With r2SCAN+rVV10, we obtain for the Fm$\bar{3}$m LaBi(100)/Fm$\bar{3}$m CaO(100) interface, fit 2 (remark: this method failed a lab check: work of separation) a work of separation of 0.583 J/m^2.
Calculations on Pt(001) on LaAlO3(10−10) (rhombohedral perovskite structure) with r2SCAN+rVV10 yield an interlayer distance at the interface of 1.86 Å.
Calculations on the P6/mmm TaB$_{2}$(0001)/R$\bar{3}$c InF$_{3}$(0001) interface with r2SCAN+rVV10 (remark: this method failed a lab check: work of separation) yield a work of separation of 2.20 J/m^2.
With r2SCAN+rVV10 with HSE06 band edges, we obtain for Fm$\bar{3}$m MgO(100) on Fm$\bar{3}$m CaS(100) a valence band offset of the film with respect to the substrate of -1.39 eV and a conduction band offset of the film with respect to the substrate of 1.91 eV.